Task: estimate the r²SCAN+rVV10 result for rhombohedral Na3Ce3InS8 (space group R-3m).
Answer: magnitude of C_Q(In) 2.46 MHz and highest In NQR frequency 0.407 MHz

Q: What does r²SCAN+rVV10 give for Sr4SbS2 (space group Cmcm)?
A: The magnitude of C_Q(S) is 2.11 MHz and the highest S NQR frequency is 1.08 MHz.

Q: What does DFT-r2SCAN give for Na2(IO3)(OH) (space group Pmn21)?
A: The magnitude of C_Q(H) is 0.306 MHz, the highest H NQR frequency is 0.233 MHz, the V_zz(I) is -52.4 ×10²¹ V/m², the EFG asymmetry parameter η at the I site is 0.03, the magnitude of C_Q(I) is 871 MHz and the highest I NQR frequency is 261 MHz.

Q: What does DFT-r2SCAN give for orthorhombic Na3VOS3 (space group Pnma)?
A: The magnitude of C_Q(O) is 0.237 MHz and the highest O NQR frequency is 0.068 MHz.

Task: estimate the r²SCAN+rVV10 result for triclinic C15H12CuIN2O (space group P-1).
Answer: magnitude of C_Q(O) 8.04 MHz, highest O NQR frequency 2.38 MHz, V_zz(I) 37.9 ×10²¹ V/m², EFG asymmetry parameter η at the I site 0.37, magnitude of C_Q(I) 630 MHz and highest I NQR frequency 184 MHz

Q: What does DFT-r2SCAN give for tetragonal Li6ZnO4 (space group P4_2/nmc)?
A: The magnitude of C_Q(O) is 2.14 MHz and the highest O NQR frequency is 0.639 MHz.

Task: estimate the r²SCAN+U result for orthorhombic CuMnVO4 (space group Cmcm).
Answer: magnitude of C_Q(Mn) 4.53 MHz, highest Mn NQR frequency 1.36 MHz, V_zz(V) 0.42 ×10²¹ V/m², EFG asymmetry parameter η at the V site 0.91, magnitude of C_Q(V) 0.524 MHz and highest V NQR frequency 0.102 MHz

Task: estimate the DFT-r2SCAN result for tetragonal NiPd6Zn2 (space group P4_2/mnm).
Answer: magnitude of C_Q(Zn) 2.73 MHz and highest Zn NQR frequency 0.752 MHz

Task: estimate the DFT-r2SCAN result for Ba2SrZn (space group P4mm).
Answer: magnitude of C_Q(Zn) 3.65 MHz and highest Zn NQR frequency 1.10 MHz

Q: What does DFT-r2SCAN give for cubic BaLaMgSbO6 (space group F-43m)?
A: The magnitude of C_Q(O) is 3.76 MHz and the highest O NQR frequency is 1.01 MHz.

Task: estimate the r²SCAN+rVV10 result for rhombohedral PbY2I2 (space group R-3m).
Answer: magnitude of C_Q(I) 52.2 MHz and highest I NQR frequency 15.7 MHz

Q: What does DFT-r2SCAN give for monoclinic Hf2CuBi (space group P2_1/m)?
A: The magnitude of C_Q(Bi) is 103 MHz and the highest Bi NQR frequency is 16.3 MHz.

Q: What does DFT-r2SCAN give for monoclinic Ba6In2O (space group P2_1/c)?
A: The magnitude of C_Q(O) is 0.137 MHz and the highest O NQR frequency is 0.037 MHz.

Task: estimate the r²SCAN+U result for monoclinic Na2Co2B12O21 (space group C2/c).
Answer: magnitude of C_Q(Co) 124 MHz and highest Co NQR frequency 26.5 MHz

Task: estimate the DFT-r2SCAN result for hexagonal Nb4CuGaC2 (space group P-6m2).
Answer: magnitude of C_Q(Ga) 58.8 MHz, highest Ga NQR frequency 29.4 MHz and V_zz(C) -0.01 ×10²¹ V/m²

Q: What does r²SCAN+rVV10 give for monoclinic ordered Rb1.5Na0.5ThS3 (space group C2/m)?
A: The magnitude of C_Q(Th) is 805 MHz and the highest Th NQR frequency is 241 MHz.